Relaxed structures from a DFT study of C on Si's site near the interface of SiO2 on the polar faces of 4H-SiC

They can include metastable forms and reference structures, such as a clean host or a free molecule. Learned potentials proposed many of the starting structures, and made any amorphous part.

A periodic cell (C92H8O63Si119), relaxed in HSE06:
282
Lattice="11.0972 0 0 -0.4268 11.089 0 -0.8096 0.6209 25.9901" pbc="T T T"
C 4.05 4.633 0.516
C 3.15 7.621 0.624
C 7.957 1.045 0.746
C 4.929 1.634 0.658
C 0.96 5.298 0.734
C 6.143 6.862 0.71
C 8.265 9.03 0.713
C 10.845 0.111 0.778
C 1.881 2.379 0.776
C 10.009 3.048 0.804
C 7.025 3.889 0.791
C 9.176 6.066 0.813
C 0.173 8.288 0.818
C 5.298 9.815 0.79
C 2.311 10.56 0.773
Si 3.621 2.896 1.246
Si 2.742 5.85 1.181
Si 5.727 5.128 1.303
Si 4.862 8.084 1.335
Si 7.026 10.325 1.283
Si 1.453 0.66 1.395
Si 6.591 2.174 1.364
Si 0.6 3.576 1.399
Si 8.731 4.317 1.401
Si -0.235 6.582 1.448
Si 7.844 7.32 1.356
Si 1.885 8.817 1.353
Si 9.973 9.498 1.388
Si 4.028 11.042 1.371
Si 9.627 1.362 1.512
C 2.744 5.84 3.133
C 6.589 2.148 3.248
C 3.616 2.895 3.173
C 5.722 5.109 3.204
C 7.869 7.316 3.239
C 4.869 8.069 3.221
C 1.899 8.802 3.24
C 7.029 10.309 3.201
C 1.463 0.665 3.273
C 9.598 1.384 3.345
C 0.614 3.606 3.275
C 8.731 4.354 3.273
C -0.228 6.568 3.3
C 9.993 9.518 3.269
C 4.03 11.034 3.25
Si 2.337 4.123 3.83
Si 4.442 6.338 3.829
Si 6.585 8.568 3.839
Si 6.166 0.426 3.869
Si 3.18 1.176 3.865
Si 0.206 1.892 3.932
Si 8.294 2.63 3.899
Si 5.305 3.384 3.851
Si 10.44 4.84 3.901
Si 7.432 5.591 3.861
Si 1.492 7.069 3.859
Si 9.575 7.801 3.895
Si 3.601 9.304 3.871
Si 0.613 10.022 3.888
Si 8.721 10.746 3.908
C 2.341 4.122 5.742
C 4.45 6.339 5.733
C 6.586 8.56 5.739
C 6.167 0.412 5.76
C 3.182 1.169 5.766
C 0.199 1.893 5.804
C 8.294 2.627 5.778
C 5.31 3.376 5.75
C 10.44 4.845 5.779
C 7.439 5.591 5.752
C 1.491 7.069 5.753
C 9.582 7.803 5.777
C 3.604 9.3 5.765
C 0.619 10.024 5.782
C 8.721 10.749 5.787
Si 1.48 0.664 6.41
Si 9.576 1.391 6.392
Si 6.583 2.133 6.383
Si 3.61 2.889 6.393
Si 0.638 3.625 6.39
Si 8.726 4.356 6.38
Si 5.726 5.107 6.365
Si 2.76 5.84 6.39
Si -0.218 6.574 6.377
Si 7.861 7.322 6.367
Si 4.882 8.062 6.375
Si 1.906 8.793 6.395
Si 10.009 9.527 6.405
Si 7.012 10.272 6.401
Si 4.035 11.021 6.395
C 5.725 5.108 8.247
C 7.862 7.327 8.243
C 1.479 0.666 8.298
C 9.577 1.386 8.264
C 6.581 2.121 8.265
C 3.613 2.882 8.29
C 0.644 3.625 8.268
C 8.732 4.352 8.258
C 2.757 5.838 8.289
C -0.212 6.577 8.252
C 4.886 8.06 8.269
C 1.908 8.792 8.286
C 10.013 9.53 8.289
C 7.014 10.275 8.291
C 4.035 11.016 8.291
Si 6.992 3.854 8.84
Si 9.164 6.11 8.832
Si 7.875 0.913 8.922
Si 4.883 1.648 8.943
Si 1.91 2.398 8.931
Si 10.04 3.097 8.861
Si 4.033 4.605 8.922
Si 1.051 5.344 8.923
Si 6.163 6.827 8.892
Si 3.192 7.562 8.925
Si 0.199 8.294 8.908
Si 8.297 9.041 8.906
Si 5.309 9.778 8.926
Si 2.332 10.518 8.92
Si -0.664 11.262 8.914
C 10.054 3.079 10.724
C 6.985 3.843 10.689
C 9.166 6.112 10.68
C 7.88 0.915 10.833
C 1.909 2.406 10.834
C 4.039 4.606 10.827
C 1.049 5.34 10.837
C 6.167 6.825 10.786
C 3.201 7.564 10.833
C 0.198 8.287 10.797
C 8.299 9.038 10.799
C 5.313 9.778 10.828
C 2.329 10.519 10.806
C -0.666 11.268 10.805
C 4.882 1.646 10.868
Si 8.735 4.345 11.1
Si 1.474 0.671 11.411
Si 5.773 5.088 11.39
Si -0.261 6.56 11.418
Si 7.883 7.291 11.385
Si 1.901 8.794 11.424
Si 10.019 9.535 11.394
Si 7.024 10.271 11.443
Si 9.586 1.408 11.476
Si 6.608 2.159 11.452
Si 3.603 2.898 11.501
Si 0.604 3.614 11.469
Si 2.767 5.84 11.463
Si 4.912 8.057 11.478
Si 4.025 10.992 11.479
C 8.746 4.322 12.823
C 1.48 0.674 13.266
C 5.821 5.076 13.267
C -0.294 6.536 13.337
C 7.903 7.256 13.272
C 1.886 8.79 13.297
C 10.03 9.546 13.257
C 7.025 10.268 13.328
C 6.624 2.171 13.378
C 0.564 3.618 13.421
C 2.788 5.856 13.367
C 4.943 8.054 13.434
C 4.026 10.973 13.395
C 9.58 1.418 13.483
C 3.586 2.918 13.456
Si 7.642 5.425 13.792
Si 8.357 2.868 13.89
Si 10.193 4.784 13.86
Si 4.564 6.294 13.929
Si 1.426 7.07 13.908
Si 9.573 7.829 13.852
Si 0.628 10.041 13.887
Si 6.174 0.424 13.958
Si 3.171 1.143 13.95
Si 0.229 1.863 14.008
Si 5.352 3.408 13.955
Si 2.251 4.19 14.048
Si 6.708 8.523 13.98
Si 3.564 9.211 14.038
Si 8.73 10.708 13.956
C 8.714 4.402 15.139
H 1.274 7.148 15.357
O 9.403 8.041 15.482
O 0.688 10.218 15.528
O 6.059 0.449 15.569
O 2.978 1.028 15.578
O 5.516 3.622 15.582
O 4.808 6.158 15.555
O 7.161 8.57 15.607
O 8.714 10.267 15.565
O 0.449 1.656 15.665
O 2.008 4.477 15.665
O 3.324 8.936 15.652
C 8.481 8.951 15.987
Si 1.56 0.545 16.212
H 8.691 4.446 16.222
Si 5.199 4.904 16.514
Si 6.238 0.777 17.125
H 10.457 1.766 17.132
Si 2.418 5.127 17.101
O 2.45 6.742 17.092
Si 3.065 8.246 17.112
O 7.503 1.768 17.268
O 8.649 8.95 17.328
O 3.899 4.569 17.409
O 6.295 5.266 17.633
O 4.937 1.546 17.724
O 1.719 0.433 17.807
O 4.513 8.211 17.803
O 6.033 10.442 17.856
O 10.046 1.543 17.977
O 2.052 9.092 18.047
O 1.538 4.575 18.337
Si 8.626 2.171 18.355
O 8.738 3.795 18.435
O 8.993 6.491 18.536
Si 8.411 8.009 18.633
Si 5.603 9.077 18.602
O 6.818 8.059 18.884
Si 1.537 10.351 18.925
Si 4.616 2.247 19.152
Si 5.93 5.068 19.239
O 3.053 2.619 19.318
Si 8.752 5.114 19.378
O 5.528 3.522 19.455
Si 1.929 3.711 19.667
H 4.889 5.975 19.712
O 0.147 10.141 19.687
O 8.147 1.515 19.755
O 9.11 8.714 19.894
O 4.976 9.533 20.011
O 7.3 5.289 20.069
O 2.618 10.651 20.108
O 5.054 1.154 20.248
O 0.58 2.991 20.193
O 9.853 4.873 20.533
Si 4.152 10.759 20.643
Si 10.067 9.721 20.696
O 2.453 4.678 20.888
Si 8.664 1.194 21.245
Si -0.496 3.616 21.242
O 9.195 10.973 21.243
O 9.553 2.483 21.69
O 1.051 6.715 21.751
O -0.375 8.955 21.968
O 7.363 0.981 22.207
Si 1.65 5.266 22.173
O 4.557 10.698 22.209
O 0.399 4.244 22.46
Si 0.151 7.643 22.723
Si 5.643 11.556 23.065
O 9.959 6.771 23.212
O 2.511 5.516 23.523
O 5.221 1.583 23.84
O 1.102 7.986 24
O 8.827 4.457 24.133
O 4.095 3.706 24.237
O 9.747 2.025 24.331
O 5.063 5.995 24.326
O 3.907 8.173 24.277
O 6.652 8.26 24.302
O 6.179 10.678 24.298
O 2.62 1.589 24.387
O 2.391 10.131 24.357
O 8.714 10.367 24.36
O -0.003 11.247 24.351
Si 9.585 5.874 24.491
Si 3.663 5.18 24.617
Si 4.074 2.21 24.761
Si 5.297 7.519 24.832
Si 2.412 8.568 24.758
Si 7.307 9.68 24.848
Si 1.496 11.328 24.922
Si 9.628 11.625 24.905
Si 8.793 3.116 25.07
O -0.102 5.68 25.311
O 7.441 2.142 25.362
O 8.545 6.762 25.371
H 0.99 3.008 25.672
H 6.245 4.497 25.687
H -0.656 8.862 25.714
H 4.459 10.451 25.688

A periodic cell (C92H8O63Si119, charge -1, net moment 1 μB), relaxed in HSE06:
282
Lattice="11.0972 0 0 -0.4268 11.089 0 -0.8096 0.6209 25.9901" pbc="T T T"
C 4.05 4.637 0.512
C 3.151 7.629 0.625
C 4.93 1.639 0.655
C 0.963 5.302 0.739
C 6.147 6.866 0.709
C 8.267 9.035 0.713
C 10.846 0.115 0.777
C 7.959 1.055 0.75
C 1.885 2.386 0.773
C 10.008 3.056 0.8
C 7.024 3.896 0.793
C 9.176 6.071 0.814
C 0.174 8.293 0.82
C 5.299 9.82 0.792
C 2.311 10.568 0.775
Si 3.625 2.902 1.247
Si 2.748 5.855 1.186
Si 5.723 5.133 1.309
Si 4.864 8.087 1.341
Si 7.029 10.33 1.291
Si 1.45 0.67 1.4
Si 6.587 2.182 1.369
Si 0.601 3.576 1.404
Si 8.731 4.322 1.4
Si 7.845 7.325 1.359
Si 1.885 8.823 1.355
Si 9.973 9.504 1.393
Si 4.029 11.049 1.373
Si 9.636 1.368 1.516
Si -0.235 6.587 1.452
C 2.746 5.84 3.134
C 6.586 2.149 3.249
C 3.613 2.897 3.176
C 5.72 5.111 3.207
C 7.869 7.316 3.242
C 4.868 8.073 3.224
C 1.9 8.801 3.241
C 7.029 10.308 3.204
C 1.464 0.664 3.277
C 9.595 1.388 3.348
C 0.613 3.608 3.277
C 8.73 4.354 3.273
C -0.23 6.572 3.301
C 9.993 9.522 3.273
C 4.031 11.038 3.251
Si 5.303 3.383 3.848
Si 2.332 4.123 3.832
Si 4.44 6.34 3.825
Si 6.582 8.569 3.838
Si 6.168 0.424 3.869
Si 3.178 1.175 3.867
Si 0.205 1.893 3.924
Si 8.29 2.627 3.901
Si 10.441 4.84 3.9
Si 7.431 5.589 3.862
Si 1.491 7.065 3.859
Si 9.575 7.801 3.895
Si 3.601 9.306 3.872
Si 0.615 10.022 3.89
Si 8.717 10.751 3.907
C 2.338 4.112 5.745
C 4.446 6.33 5.734
C 6.584 8.551 5.742
C 6.164 0.404 5.763
C 3.179 1.159 5.77
C 0.196 1.885 5.804
C 8.291 2.621 5.781
C 5.305 3.367 5.752
C 10.436 4.837 5.78
C 7.436 5.583 5.755
C 1.488 7.061 5.755
C 9.578 7.795 5.779
C 3.601 9.29 5.767
C 0.616 10.015 5.785
C 8.719 10.742 5.789
Si 1.478 0.656 6.409
Si 9.573 1.384 6.39
Si 6.581 2.126 6.383
Si 3.607 2.88 6.392
Si 0.636 3.618 6.388
Si 8.722 4.349 6.38
Si 5.724 5.099 6.364
Si 2.755 5.832 6.388
Si -0.22 6.567 6.376
Si 7.859 7.315 6.367
Si 4.879 8.055 6.373
Si 1.903 8.786 6.395
Si 10.006 9.519 6.404
Si 7.009 10.266 6.399
Si 4.031 11.013 6.395
C 5.724 5.105 8.25
C 7.861 7.324 8.247
C 1.477 0.663 8.302
C 9.575 1.383 8.266
C 6.58 2.119 8.269
C 3.612 2.879 8.295
C 0.642 3.622 8.271
C 8.731 4.349 8.263
C 2.757 5.835 8.292
C -0.214 6.575 8.256
C 4.885 8.058 8.271
C 1.907 8.788 8.29
C 10.011 9.528 8.292
C 7.013 10.271 8.294
C 4.034 11.014 8.295
Si 6.99 3.851 8.839
Si 9.163 6.107 8.832
Si 7.874 0.91 8.92
Si 4.882 1.645 8.944
Si 1.908 2.395 8.929
Si 10.04 3.095 8.86
Si 4.033 4.603 8.922
Si 1.05 5.341 8.92
Si 6.161 6.825 8.891
Si 3.191 7.559 8.924
Si 0.199 8.293 8.907
Si 8.296 9.039 8.906
Si 5.308 9.777 8.924
Si 2.331 10.516 8.919
Si -0.665 11.26 8.914
C 10.053 3.08 10.726
C 6.986 3.844 10.692
C 9.165 6.113 10.685
C 7.881 0.916 10.835
C 1.909 2.407 10.837
C 4.039 4.607 10.83
C 1.05 5.341 10.838
C 6.167 6.826 10.79
C 3.201 7.565 10.836
C 0.199 8.288 10.8
C 8.299 9.039 10.801
C 5.313 9.778 10.831
C 2.329 10.52 10.81
C -0.666 11.268 10.808
C 4.882 1.646 10.872
Si 8.735 4.345 11.1
Si 1.473 0.672 11.411
Si 5.772 5.088 11.39
Si -0.262 6.56 11.417
Si 7.883 7.292 11.385
Si 1.901 8.794 11.423
Si 10.019 9.535 11.393
Si 7.024 10.271 11.441
Si 9.588 1.408 11.474
Si 6.607 2.16 11.451
Si 3.604 2.898 11.499
Si 0.603 3.614 11.467
Si 2.767 5.84 11.462
Si 4.912 8.056 11.477
Si 4.025 10.992 11.477
C 8.744 4.32 12.826
C 1.479 0.671 13.27
C 5.821 5.073 13.271
C -0.295 6.534 13.339
C 7.902 7.253 13.275
C 1.886 8.788 13.299
C 10.03 9.544 13.26
C 7.024 10.266 13.331
C 6.624 2.169 13.38
C 0.563 3.617 13.424
C 2.786 5.854 13.37
C 4.942 8.052 13.438
C 4.025 10.97 13.398
C 9.579 1.416 13.485
C 3.585 2.916 13.459
Si 7.64 5.423 13.794
Si 3.17 1.141 13.95
Si 8.356 2.864 13.891
Si 10.192 4.782 13.86
Si 4.562 6.292 13.927
Si 1.424 7.068 13.908
Si 9.572 7.827 13.852
Si 0.627 10.039 13.887
Si 6.174 0.422 13.956
Si 0.227 1.861 14.005
Si 5.351 3.405 13.953
Si 2.251 4.187 14.047
Si 6.707 8.521 13.979
Si 3.564 9.21 14.037
Si 8.729 10.707 13.954
C 8.713 4.398 15.141
H 1.273 7.147 15.356
O 9.402 8.04 15.484
O 0.688 10.214 15.531
O 6.058 0.446 15.57
O 2.978 1.026 15.58
O 5.511 3.618 15.585
O 4.802 6.155 15.556
O 7.16 8.569 15.61
O 8.712 10.265 15.566
O 0.447 1.653 15.667
O 2.013 4.471 15.669
O 3.324 8.938 15.655
C 8.479 8.95 15.985
Si 1.559 0.543 16.209
H 8.691 4.442 16.224
Si 5.197 4.902 16.512
Si 6.234 0.776 17.123
H 10.451 1.757 17.119
Si 2.42 5.126 17.1
O 2.449 6.741 17.096
Si 3.062 8.245 17.11
O 7.497 1.768 17.273
O 8.648 8.95 17.329
O 3.901 4.571 17.416
O 6.295 5.265 17.631
O 4.932 1.544 17.722
O 1.718 0.431 17.806
O 4.509 8.21 17.807
O 6.029 10.442 17.858
O 10.044 1.543 17.968
O 2.048 9.088 18.049
O 1.537 4.575 18.337
Si 8.626 2.169 18.355
O 8.737 3.793 18.437
O 8.99 6.491 18.539
Si 8.41 8.01 18.634
Si 5.6 9.076 18.603
O 6.816 8.059 18.884
Si 1.536 10.35 18.924
Si 4.612 2.245 19.15
Si 5.928 5.065 19.235
O 3.051 2.619 19.318
Si 8.751 5.112 19.38
O 5.527 3.519 19.452
Si 1.927 3.713 19.668
H 4.888 5.972 19.71
O 0.144 10.142 19.686
O 8.152 1.511 19.755
O 9.106 8.716 19.894
O 4.974 9.531 20.012
O 7.297 5.286 20.068
O 2.618 10.65 20.106
O 5.053 1.152 20.243
O 0.577 2.992 20.19
O 9.851 4.872 20.534
Si 4.152 10.758 20.646
Si 10.068 9.719 20.7
O 2.452 4.678 20.886
Si 8.663 1.192 21.249
Si -0.495 3.616 21.245
O 9.195 10.972 21.244
O 9.553 2.483 21.686
O 1.049 6.712 21.749
O -0.371 8.951 21.965
O 7.357 0.983 22.201
Si 1.653 5.268 22.177
O 4.559 10.7 22.208
O 0.403 4.241 22.458
Si 0.155 7.642 22.729
Si 5.641 11.561 23.071
O 9.961 6.772 23.211
O 2.515 5.517 23.521
O 5.214 1.589 23.832
O 1.111 7.989 23.995
O 8.837 4.458 24.124
O 4.098 3.711 24.227
O 9.738 2.026 24.327
O 5.061 6.004 24.317
O 3.909 8.185 24.277
O 6.65 8.269 24.295
O 6.181 10.684 24.297
O -0.004 11.255 24.349
O 2.619 1.595 24.381
O 2.385 10.139 24.35
O 8.712 10.373 24.352
Si 9.586 5.876 24.497
Si 3.666 5.184 24.624
Si 4.071 2.217 24.765
Si 5.297 7.525 24.837
Si 2.414 8.579 24.766
Si 7.309 9.684 24.853
Si 1.495 11.336 24.928
Si 9.627 11.629 24.91
Si 8.791 3.122 25.074
O -0.1 5.691 25.311
O 7.436 2.154 25.36
O 8.543 6.765 25.368
H 0.994 3.015 25.67
H 6.246 4.503 25.689
H -0.657 8.868 25.716
H 4.459 10.457 25.69
